{"compound": "intermetallic LiGa", "space_group": "Fd-3m, No. 227", "system": "neutral lithium vacancy, 32-atom cell", "method": "DFT (PBEsol)", "electronic density of states near the Fermi level (within about 0.4 eV) [states/eV per atom]": 0.103}
{"compound": "intermetallic TiTaRu2", "space_group": "P4/mmm, No. 123", "system": "neutral titanium antisite on the tantalum site, 32-atom cell", "method": "DFT (PBEsol)", "remark": "doubtful", "electronic density of states near the Fermi level (within about 0.4 eV) [states/eV per atom]": 0.667}
{"compound": "Ta4BC", "space_group": "P4/mcc, No. 124", "method": "DFT (PBEsol)", "electronic density of states near the Fermi level (within about 0.4 eV) [states/eV per atom]": 0.438}
{"compound": "B4N3As", "space_group": "P3m1, No. 156", "method": "GFN1-xTB (tight binding)", "electronic density of states near the Fermi level (within about 0.4 eV) [states/eV per atom]": 0.025}